Calculated properties

The reaction [C2H2N3]* + Mo(CO)6 → [C2H2N3]Mo(CO)5* + CO at a full inhibitor layer of 1,2,4-triazole (bound by triazole → C2H2N3* + ½ H2; 5.6 per nm²), less one molecule per cell, on TiN (100), bare (A = 1.78 nm², P = 10 Pa) was studied in transition-state theory on optB88-vdW//r2SCAN+rVV10 (remark: not checked against measurements; from a constrained structure, not a true saddle; with estimated vibrations), where its log10 of the net rate per site in s⁻¹ at 150 °C, ignoring competing reactions equals -8.2, its log10 of the net rate per site in s⁻¹ at 250 °C, ignoring competing reactions equals -7.0 and its log10 of the net rate per site in s⁻¹ at 350 °C, ignoring competing reactions equals -6.2.